First-principles data

When Ni10V2AsP (I4/mmm) is calculated with HSE (remark: doubtful: it includes the strain energy of another functional's geometry), the energy of mixing from VNi5As and VNi5P in the P4/mmm structure is 0.268 meV/atom.